Computed values

Crystal & Method & Remark & Dissociation energy at 0 K [eV] \\
\hline
gas-phase dissociation Mo(NtBu)2(NMe2)2⁻ → Mo(NtBu)2(NMe2) + NMe2⁻ & ωB97M-V//ωB97X-D3(BJ) & not checked against measurements & 3.16 \\